Calculated properties

Ni7Al3 in C2/m, neutral Al vacancy (V_{Al}) (next to 2 Al and 10 Ni), 30-atom simulation cell by TM → electronic DOS in a window of about ±0.4 eV centered on the Fermi energy 0.919 states/eV per atom
Au4In4SnBi3 in Pm by HSEsol → electronic DOS in a window of about ±0.4 eV centered on the Fermi energy 0.331 states/eV per atom, ΔE_mix vs. R-3m AuInBi and R-3m AuInSn 4.736 meV/atom